Calculated properties

## Nb5Mn4Ru in P4/mmm, (110) surface, 8.6 Å film
MACE-MPA-0 (machine-learned potential) results
surface energy γ: 1.94 J/m^2

## Cu$_2$GeHgSe$_2$Te$_2$(1 1 0) surface in Fmm2, film thickness 6.0 Å
r2SCAN+SOC results
remark: doubtful: it includes the strain energy of another functional's geometry
surface energy γ: 0.46 J/m^2

## RhTa(1 0 1) surface in P4/mmm, film thickness 13.7 Å
DFT (LDA) results
remark: doubtful: it includes the strain energy of another functional's geometry
surface energy γ: 2.81 J/m^2

## ordered YCuGe$_{0.5}$Sn$_{0.5}$(11$\bar{2}$0) surface in P3m1, film thickness 6.5 Å
MACE-MPA-0 (machine-learned potential) results
surface energy γ: 1.21 J/m^2

## HfZr3Sb2P2 in P3m1, (11-20) surface, 7.6 Å film
DFT-PBEsol results
surface energy γ: 1.74 J/m^2

## InMg$_3$Pd(1 1 0) surface in C2/m, film thickness 8.3 Å
r2SCAN+rVV10 results
remark: doubtful: it includes the strain energy of another functional's geometry
surface energy γ: 1.01 J/m^2

## Ag$_2$GeTe$_3$(0 1 0) surface in Cmc2$_1$, film thickness 11.4 Å
DFT-PBEsol results
surface energy γ: 0.21 J/m^2

## Ag$_2$RaS$_4$Sn(0 1 0) surface in I222, film thickness 14.5 Å
DFT-r2SCAN results
surface energy γ: 0.29 J/m^2